[rev-vdW-DF2] surface reaction O₂(ad) → 2 O(ad) on Rh(211) with coadsorbed acetylacetonate (acac) at 1.7 nm⁻², 1.78 nm² cell, acac: acetylacetonate: stretched O–O distance of the dissociating bond in the transition state = 1.69 Å, abs(ν_imag) at the TS, rigid slab = 403 cm⁻¹, net QTAIM charge on the adsorbate in the transition state = -0.86 e, ΔZPE‡ (forward) = -0.03 eV